Computed values

When monoclinic In2Ga3N4Sb in Cm, monoclinic is calculated with HSE, the formation energy from the elements is 0.0 eV/atom.

When rhombohedral SnCu3Sr2 in R-3m, rhombohedral is calculated with WC (remark: doubtful: it includes the strain energy of another functional's geometry), the formation energy from the elements is -0.1 eV/atom.

When monoclinic BiYNa2Te4 in P2/m, monoclinic ((100) plane strained biaxially by +2%, remaining dimensions unchanged) is calculated with r²SCAN (remark: without LO-TO splitting), the maximum zone-center phonon frequency (no LO-TO splitting) is 166 cm⁻¹.

When rhombohedral ordered Mg0.8Zn0.2Te in R3m, rhombohedral is calculated with vdW-DF-cx (remark: doubtful: it includes the strain energy of another functional's geometry), the formation energy from the elements is -0.7 eV/atom.